Relaxed structures from a DFT study of Ga on Ta's site at the ⟨100⟩ edge dislocation in Ta (Im-3m)

They can include metastable forms and reference structures, such as a clean host or a free molecule. Learned potentials proposed many of the starting structures, and made any amorphous part.

The defect in the dipole's cell (GaTa407), relaxed in PBEsol with the first 194 atoms held:
408
Lattice="28.0768 0 0 0.112 27.8346 2.3206 0 0 9.2825" pbc="T T T"
Ta 5.327 1.472 2.318
Ta 8.729 1.502 2.318
Ta 3.347 3.497 2.319
Ta 10.697 3.538 2.317
Ta 7.019 3.828 2.317
Ta 16.106 5.436 2.319
Ta 26.097 5.458 2.318
Ta 1.37 5.593 2.318
Ta 12.763 5.572 2.317
Ta 4.778 5.749 2.321
Ta 9.258 5.774 2.313
Ta 17.836 7.697 2.318
Ta 21.106 7.659 2.319
Ta 24.381 7.711 2.319
Ta 14.589 7.81 2.318
Ta 27.636 7.831 2.318
Ta 2.739 8.019 2.319
Ta 11.427 8.005 2.315
Ta 5.71 8.284 2.317
Ta 8.484 8.375 2.315
Ta 19.503 10.005 2.319
Ta 22.727 10.01 2.32
Ta 16.317 10.117 2.317
Ta 25.921 10.127 2.32
Ta 0.963 10.323 2.319
Ta 13.211 10.316 2.317
Ta 4.005 10.595 2.318
Ta 10.188 10.617 2.316
Ta 7.082 10.804 2.316
Ta 14.852 12.637 2.318
Ta 2.404 12.882 2.318
Ta 11.787 12.89 2.317
Ta 5.515 13.109 2.318
Ta 8.672 13.114 2.316
Ta 3.933 15.4 2.317
Ta 10.266 15.406 2.318
Ta 7.101 15.495 2.317
Ta 5.497 17.825 2.317
Ta 8.721 17.83 2.318
Ta 7.118 20.176 2.318
Ta 5.461 22.47 2.318
Ta 8.789 22.482 2.318
Ta 7.131 24.783 2.318
Ta 5.442 27.041 2.318
Ta 8.841 27.06 2.318
Ta 3.553 1.359 4.638
Ta 10.469 1.425 4.638
Ta 7.043 1.525 4.638
Ta 1.551 3.376 4.639
Ta 12.562 3.352 4.638
Ta 5.207 3.688 4.639
Ta 8.789 3.801 4.638
Ta 17.769 5.387 4.64
Ta 24.431 5.407 4.639
Ta 14.436 5.5 4.639
Ta 27.765 5.52 4.638
Ta 11.097 5.629 4.637
Ta 3.053 5.663 4.64
Ta 6.778 5.936 4.645
Ta 16.206 7.748 4.639
Ta 19.47 7.666 4.639
Ta 22.744 7.674 4.64
Ta 26.014 7.767 4.639
Ta 1.161 7.909 4.639
Ta 12.992 7.902 4.637
Ta 4.266 8.111 4.638
Ta 9.918 8.076 4.635
Ta 7.119 8.6 4.637
Ta 17.903 10.046 4.639
Ta 21.115 9.994 4.641
Ta 24.33 10.056 4.641
Ta 14.75 10.207 4.638
Ta 27.495 10.216 4.64
Ta 2.487 10.444 4.639
Ta 11.692 10.442 4.636
Ta 5.509 10.768 4.638
Ta 8.679 10.779 4.637
Ta 0.867 12.76 4.639
Ta 13.315 12.758 4.638
Ta 3.943 13.016 4.638
Ta 10.246 13.026 4.637
Ta 7.096 13.143 4.637
Ta 2.367 15.309 4.639
Ta 11.829 15.316 4.639
Ta 5.514 15.464 4.637
Ta 8.687 15.472 4.638
Ta 3.894 17.779 4.637
Ta 7.109 17.841 4.638
Ta 10.322 17.789 4.639
Ta 5.48 20.161 4.638
Ta 8.754 20.169 4.639
Ta 7.124 22.491 4.639
Ta 5.441 24.76 4.639
Ta 8.823 24.775 4.639
Ta 3.726 26.98 4.638
Ta 10.546 27.007 4.639
Ta 7.143 27.07 4.639
Ta 5.327 1.472 6.959
Ta 8.729 1.501 6.959
Ta 3.347 3.497 6.96
Ta 10.697 3.538 6.958
Ta 7.019 3.828 6.959
Ta 16.106 5.436 6.96
Ta 26.097 5.458 6.959
Ta 1.37 5.593 6.959
Ta 12.763 5.572 6.958
Ta 4.778 5.749 6.962
Ta 9.258 5.774 6.954
Ta 17.836 7.697 6.96
Ta 21.106 7.659 6.961
Ta 24.381 7.711 6.96
Ta 14.589 7.81 6.959
Ta 27.636 7.831 6.959
Ta 2.739 8.019 6.96
Ta 11.427 8.005 6.956
Ta 5.71 8.284 6.958
Ta 8.484 8.375 6.956
Ta 19.503 10.005 6.96
Ta 22.727 10.01 6.962
Ta 16.317 10.117 6.959
Ta 25.921 10.127 6.961
Ta 0.963 10.323 6.96
Ta 13.211 10.316 6.958
Ta 4.005 10.595 6.959
Ta 10.188 10.617 6.957
Ta 7.082 10.804 6.958
Ta 14.852 12.637 6.959
Ta 2.404 12.882 6.959
Ta 11.787 12.89 6.958
Ta 5.515 13.109 6.959
Ta 8.672 13.114 6.957
Ta 3.933 15.4 6.958
Ta 10.266 15.406 6.959
Ta 7.101 15.495 6.958
Ta 5.497 17.825 6.958
Ta 8.721 17.83 6.959
Ta 7.118 20.176 6.959
Ta 5.461 22.47 6.96
Ta 8.789 22.482 6.959
Ta 7.131 24.783 6.959
Ta 5.442 27.041 6.959
Ta 8.841 27.06 6.96
Ta 3.553 1.359 9.279
Ta 10.469 1.425 9.279
Ta 7.043 1.525 9.279
Ta 1.551 3.376 9.28
Ta 12.562 3.352 9.279
Ta 5.206 3.688 9.28
Ta 8.789 3.801 9.279
Ta 17.769 5.387 9.281
Ta 24.431 5.407 9.279
Ta 14.436 5.5 9.28
Ta 27.765 5.52 9.279
Ta 11.097 5.629 9.277
Ta 3.053 5.663 9.281
Ta 6.778 5.936 9.285
Ta 16.206 7.748 9.28
Ta 19.47 7.666 9.28
Ta 22.744 7.674 9.281
Ta 26.014 7.767 9.28
Ta 1.161 7.909 9.28
Ta 12.992 7.902 9.277
Ta 4.266 8.111 9.279
Ta 9.918 8.076 9.276
Ta 7.119 8.6 9.277
Ta 17.903 10.046 9.279
Ta 21.115 9.994 9.281
Ta 24.33 10.056 9.282
Ta 14.75 10.207 9.279
Ta 27.495 10.216 9.28
Ta 2.487 10.444 9.28
Ta 11.692 10.442 9.277
Ta 5.509 10.768 9.279
Ta 8.679 10.779 9.277
Ta 0.867 12.76 9.28
Ta 13.315 12.758 9.279
Ta 3.943 13.016 9.279
Ta 10.246 13.026 9.278
Ta 7.096 13.143 9.278
Ta 2.367 15.309 9.279
Ta 11.829 15.316 9.28
Ta 5.514 15.464 9.278
Ta 8.687 15.472 9.279
Ta 3.894 17.779 9.278
Ta 7.109 17.841 9.278
Ta 10.322 17.789 9.28
Ta 5.48 20.161 9.279
Ta 8.754 20.169 9.28
Ta 7.125 22.491 9.279
Ta 5.441 24.76 9.28
Ta 8.823 24.775 9.28
Ta 3.726 26.98 9.279
Ta 10.546 27.007 9.279
Ta 7.143 27.07 9.279
Ta 19.386 0.762 2.318
Ta 22.782 0.79 2.319
Ta 15.962 0.898 2.318
Ta 26.252 0.968 2.319
Ta 1.749 1.222 2.318
Ta 12.321 1.232 2.317
Ta 21.089 3.046 2.319
Ta 17.713 3.092 2.318
Ta 24.463 3.125 2.318
Ta 14.313 3.244 2.318
Ta 27.886 3.281 2.319
Ta 19.434 5.348 2.319
Ta 22.76 5.364 2.318
Ta 21.132 12.347 2.317
Ta 17.965 12.419 2.319
Ta 24.292 12.448 2.319
Ta 27.399 12.647 2.318
Ta 19.563 14.713 2.317
Ta 22.714 14.759 2.315
Ta 16.43 14.912 2.319
Ta 25.804 14.974 2.317
Ta 0.809 15.196 2.319
Ta 13.365 15.194 2.32
Ta 21.146 17.041 2.304
Ta 17.997 17.145 2.316
Ta 24.182 17.297 2.311
Ta 14.985 17.503 2.324
Ta 27.235 17.52 2.317
Ta 2.296 17.701 2.317
Ta 11.898 17.72 2.32
Ta 19.622 19.3 2.315
Ta 22.417 19.636 2.335
Ta 16.753 19.819 2.328
Ta 25.468 19.833 2.317
Ta 0.59 19.994 2.316
Ta 13.629 20.031 2.321
Ta 3.844 20.117 2.318
Ta 10.389 20.143 2.319
Ta 19.112 21.965 2.266
Ta 23.521 22.116 2.305
Ta 26.869 22.234 2.324
Ta 15.476 22.272 2.322
Ta 2.135 22.369 2.319
Ta 12.124 22.406 2.319
Ta 21.271 24.014 2.296
Ta 17.609 24.228 2.312
Ta 24.94 24.371 2.316
Ta 0.359 24.559 2.318
Ta 13.928 24.586 2.318
Ta 3.759 24.711 2.319
Ta 10.515 24.734 2.319
Ta 19.514 26.305 2.309
Ta 22.918 26.372 2.315
Ta 15.959 26.555 2.323
Ta 26.529 26.647 2.327
Ta 1.992 26.884 2.318
Ta 12.281 26.92 2.318
Ta 17.683 0.816 4.638
Ta 21.081 0.762 4.642
Ta 24.503 0.869 4.634
Ta 14.179 1.041 4.639
Ta 28.034 1.094 4.638
Ta 19.399 3.055 4.639
Ta 22.778 3.078 4.638
Ta 16.021 3.16 4.637
Ta 26.164 3.194 4.637
Ta 21.097 5.345 4.639
Ta 19.546 12.357 4.64
Ta 22.716 12.378 4.641
Ta 16.398 12.511 4.639
Ta 25.853 12.538 4.64
Ta 21.139 14.696 4.64
Ta 17.987 14.783 4.641
Ta 24.27 14.847 4.64
Ta 14.902 15.067 4.64
Ta 27.341 15.085 4.639
Ta 19.543 17.04 4.64
Ta 22.684 17.118 4.64
Ta 16.508 17.359 4.64
Ta 25.703 17.41 4.639
Ta 0.716 17.616 4.638
Ta 13.457 17.626 4.64
Ta 21.02 19.31 4.64
Ta 18.241 19.701 4.641
Ta 23.927 19.746 4.64
Ta 15.22 19.923 4.641
Ta 27.055 19.923 4.639
Ta 2.21 20.058 4.638
Ta 12.017 20.096 4.639
Ta 21.614 21.935 4.637
Ta 17.196 22.201 4.641
Ta 25.199 22.164 4.638
Ta 0.47 22.306 4.639
Ta 13.803 22.341 4.639
Ta 3.796 22.422 4.639
Ta 10.456 22.454 4.638
Ta 19.512 24.006 4.638
Ta 23.074 24.176 4.639
Ta 15.713 24.459 4.638
Ta 26.701 24.465 4.639
Ta 2.071 24.644 4.639
Ta 12.212 24.671 4.639
Ta 21.191 26.312 4.638
Ta 17.792 26.374 4.639
Ta 24.705 26.496 4.639
Ta 0.23 26.764 4.639
Ta 14.089 26.759 4.638
Ta 22.417 19.635 6.944
Ta 19.376 0.774 6.958
Ta 22.792 0.817 6.96
Ta 15.958 0.903 6.959
Ta 26.261 0.982 6.96
Ta 1.749 1.222 6.959
Ta 12.321 1.233 6.959
Ta 21.091 3.05 6.96
Ta 17.711 3.096 6.959
Ta 24.464 3.129 6.959
Ta 14.313 3.244 6.959
Ta 27.888 3.282 6.96
Ta 19.435 5.351 6.96
Ta 22.761 5.368 6.96
Ta 21.132 12.347 6.965
Ta 17.965 12.419 6.96
Ta 24.292 12.448 6.962
Ta 27.399 12.647 6.961
Ta 19.563 14.713 6.965
Ta 22.715 14.759 6.965
Ta 16.43 14.912 6.962
Ta 25.804 14.973 6.964
Ta 0.809 15.196 6.959
Ta 13.364 15.194 6.958
Ta 21.146 17.041 6.978
Ta 17.997 17.144 6.964
Ta 24.183 17.297 6.967
Ta 14.985 17.503 6.957
Ta 27.235 17.519 6.961
Ta 2.296 17.701 6.958
Ta 11.898 17.719 6.959
Ta 19.619 19.298 6.967
Ta 16.753 19.818 6.954
Ta 25.467 19.833 6.961
Ta 0.59 19.993 6.961
Ta 13.628 20.03 6.958
Ta 3.844 20.117 6.958
Ta 10.389 20.144 6.959
Ta 19.113 21.963 7.024
Ta 23.52 22.117 6.971
Ta 26.869 22.234 6.954
Ta 15.476 22.272 6.958
Ta 2.135 22.369 6.96
Ta 12.124 22.406 6.957
Ta 21.27 24.012 6.982
Ta 17.61 24.227 6.966
Ta 24.94 24.372 6.96
Ta 0.359 24.559 6.96
Ta 13.928 24.585 6.959
Ta 3.76 24.711 6.959
Ta 10.515 24.734 6.959
Ta 19.515 26.305 6.968
Ta 22.917 26.372 6.963
Ta 15.959 26.554 6.955
Ta 26.529 26.647 6.952
Ta 1.992 26.883 6.958
Ta 12.281 26.92 6.958
Ta 17.683 0.815 9.28
Ta 21.081 0.762 9.277
Ta 24.503 0.869 9.287
Ta 14.179 1.041 9.28
Ta 28.034 1.095 9.282
Ta 19.399 3.054 9.28
Ta 22.778 3.079 9.281
Ta 16.021 3.16 9.281
Ta 26.164 3.194 9.282
Ta 21.097 5.344 9.281
Ta 19.546 12.36 9.281
Ta 22.718 12.383 9.283
Ta 16.399 12.509 9.28
Ta 25.852 12.54 9.281
Ta 21.139 14.713 9.281
Ta 17.987 14.784 9.282
Ta 24.268 14.862 9.281
Ta 14.896 15.058 9.281
Ta 27.345 15.081 9.28
Ta 19.551 17.072 9.282
Ta 22.665 17.178 9.281
Ta 16.493 17.332 9.282
Ta 25.7 17.411 9.28
Ta 0.714 17.616 9.28
Ta 13.454 17.626 9.281
Ta 20.973 19.512 9.28
Ta 18.197 19.647 9.283
Ta 23.895 19.782 9.281
Ta 15.21 19.917 9.281
Ta 27.055 19.914 9.28
Ta 2.215 20.056 9.279
Ta 12.016 20.098 9.28
Ga 21.662 22.099 9.281
Ta 17.143 22.172 9.282
Ta 25.237 22.185 9.28
Ta 0.477 22.304 9.28
Ta 13.8 22.342 9.28
Ta 3.794 22.422 9.28
Ta 10.458 22.455 9.279
Ta 19.458 24.015 9.28
Ta 23.17 24.279 9.279
Ta 15.708 24.462 9.28
Ta 26.707 24.479 9.28
Ta 2.071 24.644 9.28
Ta 12.21 24.673 9.28
Ta 21.204 26.312 9.28
Ta 17.762 26.396 9.279
Ta 24.749 26.541 9.281
Ta 0.229 26.769 9.28
Ta 14.092 26.759 9.279

The defect in the dipole's cell (GaTa407), relaxed in PBEsol with the first 194 atoms held:
408
Lattice="28.0768 0 0 0.112 27.8346 2.3206 0 0 9.2825" pbc="T T T"
Ta 19.383 0.775 2.318
Ta 22.782 0.793 2.319
Ta 15.951 0.914 2.319
Ta 26.24 0.953 2.319
Ta 17.715 3.101 2.318
Ta 21.093 3.052 2.319
Ta 24.468 3.122 2.318
Ta 14.313 3.249 2.318
Ta 27.883 3.274 2.318
Ta 3.347 3.497 2.319
Ta 10.697 3.538 2.317
Ta 7.019 3.828 2.317
Ta 16.106 5.436 2.319
Ta 19.435 5.353 2.319
Ta 22.764 5.365 2.319
Ta 26.097 5.458 2.318
Ta 1.37 5.593 2.318
Ta 12.763 5.572 2.317
Ta 4.778 5.749 2.321
Ta 9.258 5.774 2.313
Ta 17.836 7.697 2.318
Ta 21.106 7.659 2.319
Ta 24.381 7.711 2.319
Ta 14.589 7.81 2.318
Ta 27.636 7.831 2.318
Ta 2.739 8.019 2.319
Ta 11.427 8.005 2.315
Ta 5.71 8.284 2.317
Ta 8.484 8.375 2.315
Ta 19.503 10.005 2.319
Ta 22.727 10.01 2.32
Ta 16.317 10.117 2.317
Ta 25.921 10.127 2.32
Ta 0.963 10.323 2.319
Ta 13.211 10.316 2.317
Ta 21.123 12.34 2.32
Ta 17.958 12.429 2.319
Ta 24.292 12.435 2.32
Ta 19.552 14.721 2.321
Ta 22.71 14.726 2.319
Ta 21.143 17.031 2.32
Ta 19.74 19.46 2.322
Ta 22.514 19.551 2.32
Ta 18.967 22.061 2.325
Ta 23.446 22.086 2.318
Ta 21.206 24.007 2.319
Ta 19.495 26.333 2.319
Ta 22.897 26.362 2.319
Ta 17.678 0.828 4.639
Ta 21.081 0.765 4.639
Ta 24.498 0.855 4.64
Ta 19.401 3.06 4.639
Ta 22.783 3.075 4.639
Ta 16.023 3.164 4.639
Ta 26.164 3.188 4.639
Ta 1.551 3.376 4.639
Ta 12.562 3.352 4.638
Ta 5.207 3.688 4.639
Ta 8.789 3.801 4.638
Ta 21.1 5.344 4.639
Ta 17.769 5.387 4.64
Ta 24.431 5.407 4.639
Ta 14.436 5.5 4.639
Ta 27.765 5.52 4.638
Ta 11.097 5.629 4.637
Ta 3.053 5.663 4.64
Ta 6.778 5.936 4.645
Ta 16.206 7.748 4.639
Ta 19.47 7.666 4.639
Ta 22.744 7.674 4.64
Ta 26.014 7.767 4.639
Ta 1.161 7.909 4.639
Ta 12.992 7.902 4.637
Ta 4.266 8.111 4.638
Ta 9.918 8.076 4.635
Ta 7.119 8.6 4.637
Ta 17.903 10.046 4.639
Ta 21.115 9.994 4.641
Ta 24.33 10.056 4.641
Ta 14.75 10.207 4.638
Ta 27.495 10.216 4.64
Ta 19.537 12.363 4.64
Ta 22.71 12.371 4.641
Ta 16.396 12.52 4.639
Ta 25.858 12.526 4.64
Ta 21.129 14.691 4.641
Ta 17.979 14.809 4.641
Ta 24.281 14.818 4.64
Ta 19.545 17.056 4.641
Ta 22.715 17.067 4.64
Ta 21.105 19.235 4.641
Ta 21.446 21.899 4.638
Ta 19.435 24.034 4.64
Ta 23.018 24.146 4.639
Ta 21.181 26.31 4.64
Ta 17.755 26.41 4.64
Ta 24.671 26.476 4.64
Ta 19.383 0.775 6.96
Ta 22.782 0.793 6.96
Ta 15.951 0.914 6.96
Ta 26.24 0.953 6.96
Ta 17.715 3.101 6.96
Ta 21.093 3.052 6.96
Ta 24.468 3.122 6.959
Ta 14.313 3.249 6.96
Ta 27.883 3.274 6.959
Ta 3.347 3.497 6.96
Ta 10.697 3.538 6.958
Ta 7.019 3.828 6.959
Ta 16.106 5.436 6.96
Ta 19.435 5.353 6.96
Ta 22.764 5.365 6.96
Ta 26.097 5.458 6.959
Ta 1.37 5.593 6.959
Ta 12.763 5.572 6.958
Ta 4.778 5.749 6.962
Ta 9.258 5.774 6.954
Ta 17.836 7.697 6.96
Ta 21.106 7.659 6.961
Ta 24.381 7.711 6.96
Ta 14.589 7.81 6.959
Ta 27.636 7.831 6.959
Ta 2.739 8.019 6.96
Ta 11.427 8.005 6.956
Ta 5.71 8.284 6.958
Ta 8.484 8.375 6.956
Ta 19.503 10.005 6.96
Ta 22.727 10.01 6.962
Ta 16.317 10.117 6.959
Ta 25.921 10.127 6.961
Ta 0.963 10.323 6.96
Ta 13.211 10.316 6.958
Ta 21.123 12.34 6.962
Ta 17.958 12.429 6.96
Ta 24.292 12.435 6.961
Ta 19.552 14.721 6.962
Ta 22.71 14.726 6.961
Ta 21.143 17.031 6.961
Ta 19.741 19.461 6.963
Ta 22.515 19.551 6.961
Ta 18.966 22.062 6.966
Ta 23.446 22.086 6.959
Ta 21.206 24.007 6.961
Ta 19.495 26.333 6.96
Ta 22.897 26.362 6.96
Ta 17.678 0.828 9.28
Ta 21.081 0.765 9.28
Ta 24.498 0.855 9.281
Ta 19.401 3.06 9.28
Ta 22.783 3.075 9.28
Ta 16.023 3.164 9.28
Ta 26.164 3.188 9.28
Ta 1.551 3.376 9.28
Ta 12.562 3.352 9.279
Ta 5.206 3.688 9.28
Ta 8.789 3.801 9.279
Ta 21.1 5.343 9.28
Ta 17.769 5.387 9.281
Ta 24.431 5.407 9.279
Ta 14.436 5.5 9.28
Ta 27.765 5.52 9.279
Ta 11.097 5.629 9.277
Ta 3.053 5.663 9.281
Ta 6.778 5.936 9.285
Ta 16.206 7.748 9.28
Ta 19.47 7.666 9.28
Ta 22.744 7.674 9.281
Ta 26.014 7.767 9.28
Ta 1.161 7.909 9.28
Ta 12.992 7.902 9.277
Ta 4.266 8.111 9.279
Ta 9.918 8.076 9.276
Ta 7.119 8.6 9.277
Ta 17.903 10.046 9.279
Ta 21.115 9.994 9.281
Ta 24.33 10.056 9.282
Ta 14.75 10.207 9.279
Ta 27.495 10.216 9.28
Ta 19.537 12.363 9.281
Ta 22.71 12.371 9.282
Ta 16.395 12.52 9.279
Ta 25.858 12.526 9.28
Ta 21.129 14.691 9.282
Ta 17.979 14.809 9.282
Ta 24.282 14.818 9.281
Ta 19.545 17.056 9.282
Ta 22.715 17.067 9.281
Ta 21.105 19.235 9.282
Ta 21.447 21.899 9.277
Ta 19.435 24.034 9.281
Ta 23.018 24.146 9.28
Ta 21.181 26.31 9.28
Ta 17.755 26.41 9.281
Ta 24.671 26.476 9.281
Ta 1.74 1.214 2.317
Ta 12.308 1.242 2.317
Ta 5.327 1.472 2.319
Ta 8.73 1.501 2.319
Ta 4.004 10.597 2.318
Ta 10.188 10.618 2.316
Ta 7.081 10.803 2.317
Ta 14.85 12.639 2.318
Ta 27.405 12.643 2.319
Ta 2.404 12.884 2.318
Ta 11.786 12.892 2.317
Ta 5.512 13.105 2.317
Ta 8.673 13.111 2.316
Ta 16.437 14.945 2.32
Ta 25.82 14.954 2.319
Ta 0.822 15.197 2.318
Ta 13.372 15.199 2.318
Ta 3.938 15.402 2.317
Ta 10.261 15.409 2.317
Ta 7.1 15.478 2.316
Ta 18.034 17.219 2.32
Ta 24.221 17.24 2.318
Ta 15.012 17.52 2.32
Ta 27.262 17.513 2.318
Ta 2.304 17.707 2.318
Ta 11.907 17.716 2.319
Ta 5.501 17.832 2.316
Ta 8.716 17.836 2.316
Ta 16.793 19.83 2.322
Ta 25.489 19.816 2.319
Ta 0.595 20.004 2.32
Ta 13.629 20.024 2.318
Ta 3.834 20.118 2.318
Ta 10.398 20.132 2.317
Ta 7.118 20.17 2.317
Ta 26.858 22.242 2.319
Ta 15.457 22.262 2.319
Ta 2.133 22.377 2.319
Ta 12.113 22.399 2.317
Ta 5.468 22.456 2.318
Ta 8.782 22.467 2.317
Ta 17.526 24.297 2.319
Ta 24.879 24.337 2.318
Ta 0.344 24.558 2.318
Ta 13.908 24.583 2.318
Ta 3.763 24.709 2.319
Ta 10.504 24.73 2.318
Ta 7.133 24.8 2.318
Ta 15.913 26.592 2.319
Ta 26.486 26.619 2.319
Ta 1.986 26.879 2.317
Ta 12.273 26.918 2.317
Ta 5.443 27.039 2.317
Ta 8.841 27.058 2.318
Ta 14.16 1.058 4.639
Ta 28.017 1.078 4.639
Ta 3.551 1.357 4.638
Ta 10.472 1.424 4.638
Ta 7.042 1.522 4.638
Ta 2.487 10.445 4.64
Ta 11.693 10.443 4.636
Ta 5.508 10.768 4.639
Ta 8.679 10.778 4.638
Ta 0.867 12.762 4.639
Ta 13.314 12.76 4.638
Ta 3.944 13.02 4.638
Ta 10.243 13.03 4.636
Ta 7.095 13.145 4.635
Ta 14.909 15.079 4.64
Ta 27.358 15.076 4.639
Ta 2.368 15.312 4.637
Ta 11.828 15.319 4.637
Ta 5.515 15.47 4.642
Ta 8.685 15.477 4.643
Ta 16.532 17.394 4.642
Ta 25.737 17.391 4.638
Ta 0.733 17.621 4.641
Ta 13.471 17.63 4.642
Ta 3.903 17.78 4.636
Ta 7.11 17.836 4.632
Ta 10.312 17.789 4.638
Ta 23.957 19.724 4.639
Ta 18.307 19.761 4.643
Ta 15.229 19.933 4.641
Ta 27.065 19.925 4.639
Ta 2.227 20.067 4.642
Ta 12.001 20.085 4.642
Ta 5.479 20.157 4.626
Ta 8.755 20.165 4.622
Ta 17.126 22.207 4.641
Ta 25.173 22.171 4.639
Ta 0.465 22.312 4.643
Ta 13.782 22.331 4.641
Ta 3.804 22.424 4.639
Ta 10.445 22.444 4.635
Ta 7.125 22.485 4.639
Ta 15.659 24.481 4.639
Ta 26.676 24.458 4.639
Ta 2.064 24.642 4.638
Ta 5.448 24.747 4.646
Ta 12.198 24.666 4.637
Ta 8.817 24.763 4.645
Ta 0.209 26.755 4.639
Ta 14.062 26.776 4.639
Ta 3.731 26.975 4.635
Ta 10.543 27.002 4.636
Ta 7.143 27.067 4.637
Ta 1.74 1.214 6.96
Ta 12.308 1.242 6.96
Ta 5.327 1.473 6.957
Ta 8.73 1.502 6.957
Ta 4.003 10.597 6.959
Ta 10.19 10.619 6.958
Ta 7.081 10.803 6.958
Ta 14.851 12.638 6.959
Ta 27.404 12.641 6.96
Ta 2.405 12.887 6.96
Ta 11.786 12.895 6.958
Ta 5.517 13.109 6.958
Ta 8.668 13.114 6.957
Ta 16.437 14.946 6.961
Ta 25.821 14.954 6.96
Ta 0.823 15.2 6.96
Ta 13.37 15.205 6.959
Ta 3.928 15.394 6.958
Ta 10.269 15.401 6.959
Ta 7.101 15.498 6.957
Ta 18.036 17.218 6.961
Ta 24.219 17.239 6.96
Ta 15.011 17.52 6.96
Ta 27.263 17.512 6.96
Ta 2.318 17.714 6.959
Ta 11.893 17.725 6.96
Ta 5.498 17.822 6.958
Ta 8.719 17.826 6.958
Ta 16.795 19.83 6.963
Ta 25.488 19.816 6.959
Ta 0.582 20.002 6.96
Ta 13.642 20.024 6.961
Ta 3.856 20.121 6.959
Ta 10.375 20.134 6.958
Ga 7.119 20.186 6.958
Ta 26.857 22.241 6.96
Ta 15.458 22.262 6.961
Ta 2.144 22.372 6.96
Ta 12.102 22.393 6.958
Ta 5.453 22.484 6.959
Ta 8.797 22.496 6.958
Ta 17.524 24.297 6.961
Ta 24.879 24.336 6.959
Ta 0.347 24.556 6.96
Ta 13.906 24.581 6.959
Ta 3.753 24.718 6.96
Ta 10.513 24.739 6.959
Ta 7.132 24.776 6.959
Ta 15.914 26.592 6.96
Ta 26.485 26.619 6.96
Ta 1.986 26.879 6.958
Ta 12.272 26.918 6.958
Ta 5.444 27.044 6.958
Ta 8.841 27.062 6.959
Ta 14.16 1.059 9.28
Ta 28.017 1.079 9.281
Ta 3.554 1.356 9.28
Ta 10.468 1.422 9.279
Ta 7.043 1.525 9.28
Ta 2.487 10.445 9.281
Ta 11.693 10.443 9.278
Ta 5.508 10.768 9.278
Ta 8.679 10.778 9.277
Ta 0.867 12.762 9.28
Ta 13.314 12.76 9.279
Ta 3.944 13.02 9.28
Ta 10.243 13.03 9.278
Ta 7.095 13.145 9.28
Ta 14.908 15.078 9.281
Ta 27.358 15.077 9.281
Ta 2.368 15.312 9.281
Ta 11.827 15.319 9.281
Ta 5.514 15.47 9.272
Ta 8.684 15.478 9.273
Ta 16.532 17.394 9.283
Ta 25.737 17.392 9.28
Ta 0.733 17.622 9.277
Ta 13.471 17.63 9.278
Ta 3.903 17.78 9.279
Ta 7.108 17.836 9.283
Ta 10.312 17.789 9.28
Ta 23.958 19.725 9.281
Ta 18.307 19.76 9.284
Ta 15.23 19.933 9.283
Ta 27.065 19.926 9.281
Ta 2.227 20.068 9.276
Ta 12.001 20.085 9.276
Ta 5.479 20.158 9.293
Ta 8.755 20.164 9.291
Ta 17.126 22.206 9.283
Ta 25.172 22.172 9.28
Ta 0.466 22.312 9.279
Ta 13.782 22.331 9.277
Ta 3.805 22.424 9.281
Ta 10.445 22.444 9.28
Ta 7.124 22.485 9.277
Ta 15.659 24.482 9.281
Ta 26.676 24.458 9.28
Ta 2.064 24.643 9.281
Ta 5.448 24.748 9.273
Ta 12.198 24.666 9.28
Ta 8.818 24.762 9.273
Ta 0.209 26.755 9.279
Ta 14.062 26.776 9.279
Ta 3.731 26.975 9.281
Ta 10.543 27.002 9.281
Ta 7.143 27.067 9.281
